single Co atom adsorbed on the Rh(111) surface at a biaxial tensile strain of 1.5% / DFT-PBEsol / shortest adatom–Rh bond length at the global-minimum site: 2.32 Å / had at the global-minimum site (zero at the clean surface's outermost atom): 1.62 Å / Bader charge in the most favourable adsorption site: 0.30 e / absolute Hirshfeld spin moment of the adatom at its most stable site: 2.17 μ_B / E_hcp − E_fcc: -0.125 eV
aqueous cleavage of the Ga-O bond of Ga(OH)2(H2O)-OIn(OH)2(H2O) (a cluster model of an oxide of In, Ga, Zn or Sn, such as IGZO or ITO) by HF2⁻, 3 additional explicit waters, etchant concentration 1 mol/L, via initial coordination of the entering group to the metal / ωB97M-V/SMD//B3LYP-D4 (remark: this method missed its lab check; includes the metal's uptake of water; the metal may hold too few waters; forms with a further bridge, which can be much lower, were left out) / ΔEel(INT1, bond intact, new non-aqua ligand on the metal) vs. separated reactants: -147.2 kJ/mol / TS2 electronic energy referenced to the free reactants (Ga-F bond-forming step): -132.4 kJ/mol / electronic energy change from separated reactants to the second intermediate, in which the metal has gained a ligand other than water and the bond is still intact: -153.4 kJ/mol / electronic energy change from the isolated reactants to the product complex: -129.4 kJ/mol
(2×2) oxygen-covered Ru(0001) surface at 1/4 monolayer coverage in hcp sites, reaction InMe3 → InMe2* + Me* (dissociative adsorption), A = 1.01 nm² per surface cell / r2SCAN+rVV10 / ZPE shift of the initial-state adsorption energy (before reaction): -0.03 eV / zero-point energy correction to the reaction energy from the separated reactants to the product: 0.04 eV
freestanding (010)-oriented HfO2 thin film 6 cation layers thick, cut from the ferroelectric orthorhombic Pca2_1 phase, c-axis polarization, NH-for-O substitution on both sides of the slab (1 per side, cell area 26 Å²) / r2SCAN+rVV10 (remark: not checked against measurements; the bare film is only metastable) / E(products) − E(reactants) per O replaced by NH when the bare slab reacts with NH3 and liberates H2O: 1.136 eV
diamond-cubic Ge, S on a lattice site, defect charge +2, concentration 1e20 cm⁻³, carrier-phonon scattering not included / r2SCAN + T-matrix and Boltzmann transport (remark: this method missed its lab check on dopants that give free carriers) / thermal conductivity (lattice part, 200 K): 66.2 W m⁻¹ K⁻¹ / thermal conductivity (lattice part, 400 K): 35.2 W m⁻¹ K⁻¹ / thermal conductivity (lattice part, 600 K): 23.9 W m⁻¹ K⁻¹
a Ga vacancy near the interface of HfO2 on GaN(0001), 1.6 Å into the GaN from interface 2, the N face, (000-1), of GaN against HfO2, at a site bonded to 4 N / DFT-HSE06 (remark: one site in one model; a metastable level; includes a wider rearrangement of the stack; not converged with the cell's size; this method missed its lab check) / EC − Et (-2/-3, GaN): 1.67 eV / thermodynamic charge-state transition energy (-2/-3) measured from the valence band top of amorphous HfO2: 2.21 eV / thermodynamic transition level (-2/-3), energy below the conduction band minimum of amorphous HfO2: 3.35 eV
missing As atom near the interface of an Al2O3 film on In0.5Ga0.5As(110), 5.0 Å into the In0.5Ga0.5As from interface 1, the upper (110) face of In0.5Ga0.5As against Al2O3, site bonded to 2 Ga + 2 In / DFT-HSE06 (remark: one site in one model; one charge is only metastable; includes a wider rearrangement of the stack; not converged with the cell's size; this method missed its lab check; includes rebonding) / vertical charge transition level above the In0.5Ga0.5As VBM (charge -1 → -2): 1.20 eV / relaxation energy after the vertical transition from charge -1 to -2: 0.11 eV / ΔQ (-1/-2): 14.0 amu^½ Å
amorphous ternary oxide containing indium and gallium in a mole ratio of 1 to 2, Ga atom (bonded to 5 O; to 4 O without the defect; 3.19 Å from the defect) at an O vacancy holding two H (charge +2; as one H on metal and a hydroxyl; the missing O was bonded to 3 Ga; nearest metals Ga at 1.8 Å, Ga at 2.3 Å, Ga at 2.7 Å, Ga at 3.0 Å and Ga at 3.0 Å) / HSE06 on r2SCAN geometries (remark: such values missed their lab check; a learned potential made the glass) / ⁷¹Ga C_Q: 19.5 MHz